RPBE gives P substitution for Co at the Σ11 (113)[1-10] symmetric tilt GB in fluorite CoSi2 (one solute atom per 0.94 nm²) (remark: not checked against measurements; the fracture surfaces are metastable) a free-surface minus interface segregation energy per solute atom (Rice-Wang, negative = embrittling), with the most stable site on either fracture surface of -1.46 eV. GGA-PBEsol gives the interfacial oxygen interstitial in coincidence-matched C54-TiSi2(001)/TiN(111) with the TiN slab terminated by Ti (one solute atom per 1.38 nm², matched at 7:19 surface cells, rotated by 4.2°, TiN strained by -3.1% and -3.6%, with a the shortest axis and c the longest) (remark: the same calculation in r2SCAN missed its lab check; an idealized interface, with no sites tried inside the TiN; the host has moments that may be an artifact; the interface was relaxed in a higher electronic state; the conductor would break within itself first) a Rice-Wang ΔW_sep per solute, solute retained on the cleaved TiN surface (< 0 embrittling) of -1.72 eV. GGA-PBEsol predicts that W solute atom at the [1-10]-axis Σ11 symmetric tilt CSL boundary on the (113) plane of fcc Ir (one solute atom per 0.86 nm²) (remark: only its sign in r2SCAN was checked against measurements) has a free-surface minus interface segregation energy per solute atom (Rice-Wang, negative = embrittling), with the most stable site on either fracture surface of 0.04 eV. r²SCAN predicts that O at the Mo(110)/TaN(0001) coincidence interface with N-terminated WC-type TaN (one solute atom per 1.05 nm², matched at 15:14 surface cells, rotated by 0.4°, TaN strained by 1.4% and -0.7%) (remark: this method missed its lab check; an idealized interface, with no sites tried inside the TaN; the fracture surfaces are metastable; the host has moments that may be an artifact) has a Rice-Wang ΔW_sep per solute, solute retained on the cleaved TaN surface (< 0 embrittling) of -1.00 eV and an areal change in work of separation caused by the solute (negative if embrittling), solute on the TaN fracture surface of -0.15 J/m². RPBE predicts that Mn at the coincidence interface of Mo(110) with β-Si3N4(0001) (one solute atom per 1.05 nm², matched at 15:2 surface cells, rotated by 19.5°, Si3N4 strained by 3.6% and 1.5%) (remark: the same calculation in r2SCAN missed its lab check; an idealized interface, with no sites tried inside the Si3N4; the fracture surfaces are metastable; includes a transfer of charge that parted faces wouldn't have) has a Rice-Wang ΔW_sep per solute, solute retained on the cleaved Si3N4 surface (< 0 embrittling) of -0.34 eV. RPBE predicts that Si-site S at the coincidence heterointerface of CoSi2(111) (Si termination) with Ru(0001) (one solute atom per 0.86 nm², matched at 7:13 surface cells, rotated by 5.2°, Ru strained by 2% and 2%) (remark: the same calculation in r2SCAN missed its lab check; an idealized interface, with no sites tried inside the Ru; the conductor would break within itself first) has a Rice-Wang ΔW_sep per solute, solute retained on the cleaved CoSi2 surface (< 0 embrittling) of -1.42 eV. RPBE gives Al at the Σ5 (310)[001] symmetric tilt grain boundary in fcc Cu (one solute atom per 0.81 nm²) (remark: only its sign in r2SCAN was checked against measurements) a Rice-Wang change in work of separation per solute atom, solute left in its as-cleaved position (negative if embrittling) of 0.21 eV. RPBE gives O at the (10-12)[1-210] symmetric tilt grain boundary of hcp Ru (one solute atom per 0.69 nm²) (remark: only its sign in r2SCAN was checked against measurements) a Rice-Wang change in work of separation per solute atom, solute left in its as-cleaved position (negative if embrittling) of -3.36 eV. GGA-PBEsol gives P at the fcc Rh Σ9 (114)[1-10] symmetric tilt GB (one solute atom per 1.23 nm²) (remark: only its sign in r2SCAN was checked against measurements; the fracture surfaces are metastable) a free-surface minus interface segregation energy per solute atom (Rice-Wang, negative = embrittling), with the most stable site on either fracture surface of -1.71 eV. RPBE gives Re at the Σ11 symmetric tilt grain boundary of bcc Mo with boundary plane (332) and tilt axis [1-10] (one solute atom per 0.93 nm²) (remark: only its sign in r2SCAN was checked against measurements) a free-surface minus interface segregation energy per solute atom (Rice-Wang, negative = embrittling), with the most stable site on either fracture surface of 0.37 eV. RPBE gives boron at the coincidence-lattice interface of rhodium (111) with the (0001) face of β-phase Si3N4 (one solute atom per 1.56 nm², matched at 25:3 surface cells, rotated by 30°, Si3N4 strained by 2% and 2%) (remark: the same calculation in r2SCAN missed its lab check; an idealized interface, with no sites tried inside the Si3N4) an effect of solute on work of separation, per solute atom, Rice-Wang (positive = cohesion-enhancing, negative = embrittling), Rh-side fracture surface carrying the solute of 0.53 eV. RPBE predicts that Cl at the coincidence interface of Cu(111) with O-terminated α-quartz SiO2(0001) (one solute atom per 0.66 nm², matched at 4:1 surface cells, rotated by 0°, SiO2 strained by 2.8% and 2.8%) (remark: the same calculation in r2SCAN missed its lab check; an idealized interface, with no sites tried inside the SiO2; the conductor would break within itself first; the bare oxygen-rich face may have a lower form) has an effect of solute on work of separation, per solute atom, Rice-Wang (positive = cohesion-enhancing, negative = embrittling), Cu-side fracture surface carrying the solute of -2.72 eV. GGA-PBEsol predicts that Ti at the coincidence interface of Cu(111) with Ta-terminated WC-type TaN(0001) (one solute atom per 0.66 nm², matched at 4:3 surface cells, rotated by 30°, TaN strained by -0.6% and -0.6%) (remark: the same calculation in r2SCAN missed its lab check; an idealized interface, with no sites tried inside the TaN; the conductor would break within itself first) has an effect of solute on work of separation, per solute atom, Rice-Wang (positive = cohesion-enhancing, negative = embrittling), Cu-side fracture surface carrying the solute of 0.20 eV. r²SCAN gives the Σ5 (310)[001] symmetric tilt CSL boundary in L1₂ Al3Sc with Al substituted by P (one solute atom per 1.06 nm²) (remark: not checked against measurements) a Rice-Wang change in work of separation per solute atom, solute left in its as-cleaved position (negative if embrittling) of -0.08 eV, a solute-induced change in work of separation, without solute migration to a more stable surface site of -0.01 J/m² and an E(solute at its as-cleaved free-surface site) − E(solute substituted in bulk Al3Sc) of -1.16 eV. GGA-PBEsol gives Si_Al at the Σ3 (112)[1-10] STGB in CsCl-type RuAl (one solute atom per 0.87 nm²) (remark: not checked against measurements) a free-surface minus interface segregation energy per solute atom (Rice-Wang, negative = embrittling), with the most stable site on either fracture surface of -0.09 eV. r²SCAN gives tantalum segregated at the Ru(0001)∥TiN(001) coincidence interface (one solute atom per 1.01 nm², matched at 16:11 surface cells, rotated by 4.3°, TiN strained by 3.1% and -0.2%) (remark: this method missed its lab check; an idealized interface, with no sites tried inside the TiN) a Rice-Wang ΔW_sep per solute, solute retained on the cleaved TiN surface (< 0 embrittling) of 5.21 eV and an areal change in work of separation caused by the solute (negative if embrittling), solute on the TiN fracture surface of 0.82 J/m². r²SCAN predicts that Cu substituting for Si at the tetragonal MoSi2(110)/Ti-terminated TiN(111) coincidence interface (one solute atom per 0.71 nm², matched at 4:9 surface cells, rotated by 0.1°, TiN strained by 0.9% and 0.6%) (remark: this method missed its lab check; an idealized interface, with no sites tried inside the TiN; the conductor would break within itself first) has a Rice-Wang ΔW_sep per solute, solute retained on the cleaved MoSi2 surface (< 0 embrittling) of -0.58 eV and an areal change in work of separation caused by the solute (negative if embrittling), solute on the MoSi2 fracture surface of -0.13 J/m². RPBE gives interstitial B segregated to the (103)[010] STGB of C11b-structured MoSi2 (one solute atom per 0.99 nm²) (remark: not checked against measurements) a free-surface minus interface segregation energy per solute atom (Rice-Wang, negative = embrittling), with the most stable site on either fracture surface of -1.43 eV. r²SCAN gives As on an interfacial Si site (coincidence interface, Si-terminated CoSi2(111) / Ta-terminated WC-type TaN(0001)) (one solute atom per 0.86 nm², matched at 7:12 surface cells, rotated by 10.9°, TaN strained by -2.2% and -2.2%) (remark: this method missed its lab check; an idealized interface, with no sites tried inside the TaN; the conductor would break within itself first) a Rice-Wang ΔW_sep per solute, solute retained on the cleaved TaN surface (< 0 embrittling) of -1.30 eV and an areal change in work of separation caused by the solute (negative if embrittling), solute on the TaN fracture surface of -0.24 J/m². RPBE gives Cl substituting for Mo at the coincidence interface of tetragonal MoSi2(110) with bcc Ta(110) (one solute atom per 1.06 nm², matched at 3:7 surface cells, rotated by 24.7°, Ta strained by 1.4% and -3.1%) (remark: the same calculation in r2SCAN missed its lab check; an idealized interface, with no sites tried inside the Ta; a lower, rearranged form isn't counted; the conductor would break within itself first) a Rice-Wang ΔW_sep per solute, solute retained on the cleaved MoSi2 surface (< 0 embrittling) of -3.88 eV. RPBE predicts that S substituting for Si at the coincidence interface of Pnma NiSi(010) with Ta-terminated WC-type TaN(0001) (one solute atom per 1.42 nm², matched at 5:19 surface cells, rotated by 7.4°, TaN strained by 3.5% and -3%) (remark: the same calculation in r2SCAN missed its lab check; an idealized interface, with no sites tried inside the TaN; the fracture surfaces are metastable; the conductor would break within itself first) has a Rice-Wang ΔW_sep per solute, solute retained on the cleaved NiSi surface (< 0 embrittling) of -1.83 eV. GGA-PBEsol gives Cd at the (11-21)[1-100] symmetric tilt grain boundary of hcp Ti (one solute atom per 0.74 nm²) (remark: only its sign in r2SCAN was checked against measurements; the host has moments that may be an artifact) a free-surface minus interface segregation energy per solute atom (Rice-Wang, negative = embrittling), with the most stable site on either fracture surface of -0.89 eV. r²SCAN gives C-segregated Ru(0001)/wz-AlN(000-1) coincidence interface, N-terminated (one solute atom per 0.76 nm², matched at 4:3 surface cells, rotated by 30°, AlN strained by 0.5% and 0.5%) (remark: this method missed its lab check; an idealized interface, with no sites tried inside the AlN) an effect of solute on work of separation, per solute atom, Rice-Wang (positive = cohesion-enhancing, negative = embrittling), Ru-side fracture surface carrying the solute of -1.01 eV and a ΔW_sep (solute on the Ru fracture surface) of -0.21 J/m². HSE predicts that Y substituting for Al at the (10-14) twin boundary in corundum Al2O3 (charge 0, one solute atom per 0.67 nm²) (remark: not checked against measurements; the fracture surfaces are metastable) has a free-surface minus interface segregation energy per solute atom (Rice-Wang, negative = embrittling), with the most stable site on either fracture surface of -1.05 eV. RPBE predicts that C at the coincidence interface of Ru(0001) with β-Si3N4(0001) (one solute atom per 1.58 nm², matched at 25:3 surface cells, rotated by 30°, Si3N4 strained by 2.6% and 2.6%) (remark: the same calculation in r2SCAN missed its lab check; an idealized interface, with no sites tried inside the Si3N4; includes a transfer of charge that parted faces wouldn't have) has a Rice-Wang ΔW_sep per solute, solute retained on the cleaved Si3N4 surface (< 0 embrittling) of 0.71 eV. r²SCAN predicts that θ-CuAl2 (101)[010] STGB with interstitial C (one solute atom per 0.92 nm²) (remark: not checked against measurements; a lower structure of the clean boundary exists) has a free-surface minus interface segregation energy per solute atom (Rice-Wang, negative = embrittling), with the most stable site on either fracture surface of 0.53 eV, a W_sep(segregated) − W_sep(clean), solute at the lowest-energy site on either fracture surface of 0.09 J/m² and a FS segregation energy of the solute from an interstitial site in bulk CuAl2, minimum-energy site on either fracture surface (negative = bound) of -0.11 eV. GGA-PBEsol gives interstitial F at the Σ3 (111)[1-10] symmetric tilt grain boundary in CsCl-type RhAl (one solute atom per 0.61 nm²) (remark: not checked against measurements; the fracture surfaces are metastable) a free-surface minus interface segregation energy per solute atom (Rice-Wang, negative = embrittling), with the most stable site on either fracture surface of -3.10 eV. RPBE gives Co at the coincidence interface of Ru(0001) with O-terminated α-quartz SiO2(0001) (one solute atom per 0.82 nm², matched at 13:4 surface cells, rotated by 13.9°, SiO2 strained by -0.9% and -0.9%) (remark: the same calculation in r2SCAN missed its lab check; an idealized interface, with no sites tried inside the SiO2; the fracture surfaces are metastable; the bare oxygen-rich face may have a lower form) an effect of solute on work of separation, per solute atom, Rice-Wang (positive = cohesion-enhancing, negative = embrittling), Ru-side fracture surface carrying the solute of 0.17 eV. r²SCAN gives F at the coherent interface of W(001) with TiN(001) (one solute atom per 0.80 nm², matched at 1:1 surface cells, rotated by 0°, TiN strained by 5.9% and 5.9%) (remark: this method missed its lab check; an idealized interface, with no sites tried inside the TiN; a lower, rearranged form isn't counted; the host has moments that may be an artifact) an effect of solute on work of separation, per solute atom, Rice-Wang (positive = cohesion-enhancing, negative = embrittling), W-side fracture surface carrying the solute of -4.73 eV and a ΔW_sep (solute on the W fracture surface) of -0.94 J/m². GGA-PBEsol predicts that substitution of Si by Ti at the coincidence interface formed by the Si-terminated (111) surface of CoSi2 and the (0001) surface of β-Si3N4 (one solute atom per 0.49 nm², matched at 4:1 surface cells, rotated by 0°, Si3N4 strained by -1.2% and -1.2%) (remark: the same calculation in r2SCAN missed its lab check; an idealized interface, with no sites tried inside the Si3N4; the fracture surfaces are metastable; includes a transfer of charge that parted faces wouldn't have) has a Rice-Wang ΔW_sep per solute, solute retained on the cleaved Si3N4 surface (< 0 embrittling) of 0.28 eV. r²SCAN predicts that Si segregant at the N-terminated Rh(111)/TiN(111) coincidence interface (one solute atom per 1.00 nm², matched at 16:13 surface cells, rotated by 13.9°, TiN strained by -0.4% and -0.4%) (remark: this method missed its lab check; an idealized interface, with no sites tried inside the TiN; the host has moments that may be an artifact) has an effect of solute on work of separation, per solute atom, Rice-Wang (positive = cohesion-enhancing, negative = embrittling), Rh-side fracture surface carrying the solute of -0.39 eV and a ΔW_sep (solute on the Rh fracture surface) of -0.06 J/m². GGA-PBEsol predicts that interfacial Mg in the coincidence cell of Cu(111) on Ta-terminated trigonal Ta2N(0001) (one solute atom per 0.72 nm², matched at 13:9 surface cells, rotated by 13.9°, Ta2N strained by -1.2% and -1.2%) (remark: the same calculation in r2SCAN missed its lab check; an idealized interface, with no sites tried inside the Ta2N; the conductor would break within itself first) has a Rice-Wang ΔW_sep per solute, solute retained on the cleaved Ta2N surface (< 0 embrittling) of -0.37 eV.